According to r²SCAN+rVV10, N₂O adsorbed on hydroxylated wurtzite ZnO(101̄0), with 3.0 terminal OH, 3.0 bridging OH and 3.0 H₂O per nm² (coverage 0.75 per nm², intact) has a shortest nonbonded distance from adsorbate N to surface Zn of 3.32 Å, a largest change in N-O bond length on adsorption of -0.003 Å and a largest change in N-N bond length on adsorption of 0.000 Å.